{"formula": "BiInSe2S", "sg": "R3m, rhombohedral", "xc": "hybrid DFT (HSE06)", "calculated band gap [eV]": 1.28}
{"formula": "Lu3In3SiF22", "sg": "R-3", "xc": "DFT (r2SCAN)", "calculated band gap [eV]": 5.76}
{"formula": "K4PdH4Te", "sg": "I4/mmm, tetragonal", "xc": "hybrid DFT (HSE06)", "calculated band gap [eV]": 2.33}
{"formula": "CsSb(CO3)F2", "sg": "P-1", "xc": "GW (G0W0@r²SCAN)", "calculated band gap [eV]": 7.06}
{"formula": "LiAcH3", "sg": "Pm-3m, cubic", "xc": "DFT (r2SCAN)", "calculated band gap [eV]": 0.00}
{"formula": "HgF2", "sg": "Pnma", "xc": "r²SCAN+D4", "calculated band gap [eV]": 1.37}
{"formula": "CsMgSb", "sg": "P4/nmm, tetragonal", "xc": "r²SCAN+rVV10", "calculated band gap [eV]": 1.12}
{"formula": "Lu2CCl2", "sg": "R-3m", "xc": "hybrid DFT (HSE06)", "calculated band gap [eV]": 1.70}